compound & symmetry & system & method & remark & result \\
\hline
MgRh2BiO6 & R3 & neutral Rh-on-Bi antisite, 40-atom cell & GAM & doubtful: the average over energy may be far from the value at the Fermi level itself, and can even change the other way & density of states within about 0.4 eV of the Fermi energy 0.335 states/eV per atom \\
Fe$_6$CoPt & Pmmm & Ni-for-Co substitution (Ni$_{\mathrm{Co}}$), 1-in-4 replacement & DFT (r2SCAN) & - & density of states within about 0.4 eV of the Fermi energy 0.548 states/eV per atom; spin polarization P close to the Fermi level -51.57 %; net magnetic moment of the simulation cell (spin only) 77.2 μB; largest single-site spin moment (m$_{max}$) 3.093 μB \\
cubic ferrosoferric oxide & - & P-for-O substitution (P$_{\mathrm{O}}$), dopant: P, 12.5% & DFT (r2SCAN) & - & density of states within about 0.4 eV of the Fermi energy 0.494 states/eV per atom; spin polarization P close to the Fermi level -96.98 %; largest single-site spin moment (m$_{max}$) 3.880 μB \\
IrNi$_7$GeSi$_7$ & Pm & Zn-for-Ni substitution (Zn$_{\mathrm{Ni}}$) (site 7 of 7), 1-in-14 replacement & optPBE-vdW & - & density of states within about 0.4 eV of the Fermi energy 0.327 states/eV per atom \\
PtTeSeS3 & P1 & - & optB88-vdW & - & density of states within about 0.4 eV of the Fermi energy 0.258 states/eV per atom \\
Zr$_5$TaGe$_4$ & P4/m & In-for-Ge substitution (In$_{\mathrm{Ge}}$), 1-in-12 replacement & optB88-vdW & - & density of states within about 0.4 eV of the Fermi energy 0.667 states/eV per atom \\
Y$_3$Ag$_3$Ga$_8$ & C2/m & - & DFT (r2SCAN) & - & density of states within about 0.4 eV of the Fermi energy 0.265 states/eV per atom \\
ScGeO & P4/nmm & Cl substituting for O, 1 in 8 & AM05 & - & density of states within about 0.4 eV of the Fermi energy 0.213 states/eV per atom \\
NbW$_2$S$_4$Te$_2$ & P1 & - & r2SCAN+rVV10 & - & density of states within about 0.4 eV of the Fermi energy 0.391 states/eV per atom \\
Ti$_3$NbCo$_8$ & Cm & Zr-for-Ti substitution (Zr$_{\mathrm{Ti}}$) (next to 12 Co and 4 Ti), 1-in-9 replacement & HISS & - & density of states within about 0.4 eV of the Fermi energy 0.790 states/eV per atom \\
Sc$_4$As$_3$Se & Cmmm & neutral Se vacancy (V$_{\mathrm{Se}}$), periodic cell with 32 atoms & SG4 & - & density of states within about 0.4 eV of the Fermi energy 0.323 states/eV per atom \\
La$_5$P$_4$S & C2/m & - & hybrid DFT (HSE06) & - & density of states within about 0.4 eV of the Fermi energy 0.190 states/eV per atom \\